Simulation summary

## Bi5F6Ga2O5 in P4/mmm, no. 123, wavelength: 555, thickness: 200
r2SCAN results
redness a*: 8
yellowness b*: -8
chroma C*: 11
share of sunlight that a flat surface absorbs: 70 %
transmittance of daylight through a film 200 nm thick: 3 %
width of the hyperbolic range of photon energy: 0.63 eV

## Hf3MgN4 in Pm-3m, no. 221
r2SCAN results
volume: 11.2 Å³ per atom

## KNaSb2Se4 in P2/c, no. 13
r²SCAN+rVV10 results
bulk modulus: 22 GPa

## Ge (germanium)
r2SCAN results
net moment: 0.00 μB per atom

## CuNiO2 in C2/m, no. 12, temperature: 300
r²SCAN+U results
share of the heat-carrying phonons' scattering that is by four-phonon collisions at 300 K by the Boltzmann equation in r2SCAN+U: 6.2 %
free path beyond which half of the heat is carried at 300 K by the Boltzmann equation in r2SCAN+U: 74.7 nm
rise in the lattice thermal conductivity in r2SCAN+U at 300 K with one isotope of each element: 2.9 %

## Al3MnNi2 in P4/mmm, no. 123
r2SCAN results
shear modulus: 79 GPa
Young's modulus: 196 GPa

## Fe2O3 (ferric oxide) in Pnnm, no. 58
r²SCAN+U results
energy of formation: -1.61 eV per atom
measured: Fe2O3 (R-3c): formation enthalpy = -825.5 kJ/mol (298 K)

## HfRaSe3 in P6_3/mmc, no. 194
r²SCAN+rVV10 results
volume: 28.8 Å³ per atom

## AlF5Fe in C2/m, no. 12
r²SCAN+U results
calculated band gap: 3.83 eV

## PF3 in Pc, no spin
r²SCAN+rVV10 results
energy of formation: -2.51 eV per atom

## Pd3Rb2Te4 in Fmmm, no. 69
HSE06 results
volume: 32.8 Å³ per atom

## Cd3In in R-3m, no. 166
r²SCAN+rVV10 results
shear modulus: 9 GPa
Young's modulus: 25 GPa